Formula & Symmetry & Case & Theory & Remark & Result \\
\hline
titanium nitride & #225 & vacancy-mediated migration of Rh, substituting for Ti, as a complex with a vacant Ti site & PBEsol on r²SCAN geometries & the same calculation in r2SCAN missed its lab check & activation energy of diffusion at a fixed vacancy concentration 2.66 eV \\
clean, OH-free siloxane surface of α-quartz SiO2(0001) & - & reaction AlMe3 → AlMe2* + Me* (dissociative adsorption), 1.44 nm² supercell & HSE06-D3(BJ)//r²SCAN+rVV10 & another bond may react more easily; may be largely strain; one edge is a state of the slab's back & computed final-state thin-slab band gap (products adsorbed, surface states included) 5.75 eV \\
PtSe2-supported PtSSe layer (S-Pt-Se bottom to top) in the registry halfway between AbC AbC and AbC BcA & - & anion positions in capital letters, lowest plane first, strained to remove the lattice mismatch & DFT (LDA) & not checked against measurements & stacking energy relative to AbC AbC 123.00 meV per unit cell; vertical separation between the closest atomic planes of neighboring layers 2.798 Å; potential step ΔV (upper minus lower vacuum) 439.5 mV \\
reaction MoH2Cp2* → MoHCp2* + H* on Si-terminated tetragonal MoSi2(112) precovered with 7.3 H per nm² & - & surface cell area 1.65 nm² & rev-vdW-DF2 & the surface itself rearranges & Mo-H separation at the saddle point for the dissociating bond 2.40 Å; absolute value of the transition-state imaginary frequency, frozen slab 643 1/cm; Q_ads^TS (Bader, net) -0.03 e; E_ZPE(TS) − E_ZPE(IS) -0.08 eV \\